Within r2SCAN+rVV10, B2PAs (I-42d) (+1.6% uniaxial strain along [001]) is found to have a harmonic average of the effective mass of holes over crystal directions of 0.248 mₑ, a strain energy per atom of 2.934 meV per atom and an applied uniaxial stress (σ > 0 for tension) of 4.794 GPa.

Fe2Mg2OTe3 (P-4m2, #115) (spins up-up-down-down) was studied in sX-LDA, where its net magnetic moment μ equals 0.00 Bohr magnetons per atom.

MnS (Fm-3m, #225) was studied in PBEsol (remark: not the ground state), where its net magnetic moment μ equals 2.10 Bohr magnetons per atom.

La4PTe3 (I4/mmm) was studied in LDA, where its N(E) within ~0.2 eV of EF equals 0.585 states/eV per atom.

V3As2 (P4/m) was studied in optB88-vdW+SOC, where its net magnetic moment μ equals 0.18 Bohr magnetons per atom.

CaSc2O4 (Fd-3m, #227) was studied in r2SCAN-L, where its harmonic average of the effective mass of holes over crystal directions equals 1.644 mₑ.

C2H5N3S3 (Cc, #9) was studied in LDA (remark: doubtful: it includes the strain energy of another functional's geometry), where its formation energy per atom equals -0.19 eV atom⁻¹.

ScPd2Al3 (P6/mmm, #191) was studied in r2SCAN, where its wavenumber of the lowest-lying optical phonon at the Brillouin zone centre (negative if imaginary) equals 48.69 cm⁻¹.

TaWMo3 (Cm, #8) (-2.4% biaxial strain in the (001) plane) was studied in PBEsol, where its N(E) within ~0.2 eV of EF equals 0.469 states/eV per atom, its strain energy per atom equals 24.00 meV per atom and its average of the two in-plane principal stresses (tension taken as positive) equals -10.30 GPa.

FeCo6Pd (Pmm2, #25) was studied in PBEsol, where its formation energy per atom equals 0.06 eV atom⁻¹.

Within r2SCAN, LiNbO3-type ZnGeO3 (R3c) (-1.6% biaxial strain in the (11-20) plane) is found to have a threshold energy for strong absorption (10 per micrometer) of 4.411 eV, a power reflection coefficient at 589 nm of 12.03 %, a n at 589 nm of 2.062, an imaginary part of the refractive index at 589 nm of 0.000, a n at 193 nm of 2.330 and an imaginary part of the refractive index at 193 nm of 0.455.

Y6CoBiSb (P-6, #174) (+3% biaxial strain in the (10-10) plane) was studied in PBEsol+DMFT, where its max. long-lived d moment (PM state) equals 0.231 Bohr magnetons, its largest instantaneous d-electron local moment equals 1.502 Bohr magnetons and its quasiparticle mass enhancement factor m*/mb equals 1.061.